DFT results

vdW-DF-cx gives Na2S [Pnma] a formation energy of -1.1 eV atom⁻¹. As measured, Na2S (Fm-3m) has a formation enthalpy of -364.8 kJ/mol (298 K).

HSE06 gives tetragonal AgCuZnSiTe4 [I-4, tetragonal] a formation energy of -0.3 eV atom⁻¹.

r2SCAN predicts that tetragonal ordered Hf0.5Zr0.5O2 [P-4m2, tetragonal] has a formation energy of -3.7 eV atom⁻¹.

r2SCAN gives rhombohedral Sc6TeO12 [R-3, rhombohedral] a formation energy of -3.3 eV atom⁻¹.

r2SCAN predicts that orthorhombic SrSc2Te4 [Pnma, orthorhombic] has a formation energy of -1.6 eV atom⁻¹.

r2SCANh predicts that rhombohedral Zn2ScSbO6 [R3, rhombohedral] has a formation energy of -2.2 eV atom⁻¹.

r2SCAN+D4 predicts that trigonal AlSiTe3 [P-31m, trigonal] has a formation energy of -0.3 eV atom⁻¹.

r2SCAN predicts that orthorhombic Li4Lu2O5 [Cmmm, orthorhombic] has a formation energy of -2.8 eV atom⁻¹.